Calculated properties

Q: What does r2SCAN give for substitutional aluminum (Al_Ga) with additional hydrogen near the a-HfO2/a-InGaZnO4 heterointerface (a-InGaZnO4 side of interface 1, d = 1.0 Å) (remark: one site in one model; not checked against measurements)?
A: The energy change on passivation, atoms exchanged with H2 molecules, Fermi level at midgap of amorphous InGaZnO4 (negative if exothermic) is -2.27 eV.

Task: estimate the HISS result for V_O with added H near the a-HfO2/a-InGaZn4O7 interface (a-InGaZn4O7 side of interface 2, d = 0.9 Å) (remark: one site in one model; a nearby site is lower; a lower state of another sort isn't counted; a lower structure may be missing; the passivant doesn't stay bonded at the defect; includes a wider rearrangement of the stack; not checked against measurements).
Answer: energy change on passivation, atoms exchanged with H2 molecules, Fermi level at midgap of amorphous InGaZn4O7 (negative if exothermic) -2.94 eV

Task: estimate the HISS result for an O vacancy with added 2 H near the interface of amorphous HfO2 on amorphous In2O3 (0.0 Å into the amorphous HfO2 from interface 1) (remark: one site in one model; a lower structure may be missing; the passivant doesn't stay bonded at the defect; a nearby site is lower; a lower state of another sort isn't counted; its depth differs with its charge; not checked against measurements).
Answer: energy change on passivation, atoms exchanged with H2 molecules, Fermi level at midgap of amorphous In2O3 (negative if exothermic) -3.84 eV

Q: What does HISS give for an As dangling bond (backed by one Al, one Ga and one In) with added H near the interface of Al2O3 on As-terminated In0.5Ga0.5As(001) (1.1 Å into the In0.5Ga0.5As from interface 1, the upper As-terminated (001) face of In0.5Ga0.5As against Al2O3) (remark: one site in one model; a lower structure may be missing; not checked against measurements)?
A: The passivation reaction energy relative to H2 molecules, with the Fermi level at In0.5Ga0.5As midgap (negative if exothermic) is -0.35 eV.